Computed values

coincidence interface of Rh(111) with Ti(0001), domain matching at 16:13 surface unit cells, 13.9° twist, Ti carrying strains of 1.6% and 1.6% by RPBE (remark: not checked against measurements; an idealized interface) -> W$_{sep}$, cleavage plane in Rh behind its interfacial layer 2.50 J m-2
the coincidence interface of Rh(111) with two sheets of graphene, matched at 13:16 surface cells, rotated by 13.9°, graphene strained by -1.6% and -1.6% by rev-vdW-DF2 (remark: not checked against measurements; an idealized interface) -> W$_{sep}$, cleavage plane in Rh behind its interfacial layer 4.86 J m-2
coincidence interface of Rh(111) with N-terminated WC-type TaN(0001), lattices matched 16:13 by surface cells, in-plane rotation 13.9°, TaN lattice strained to fit by 1.5% and 1.5% by r2SCAN+rVV10 (remark: not checked against measurements; an idealized interface) -> W$_{sep}$, cleavage plane in Rh behind its interfacial layer 5.17 J m-2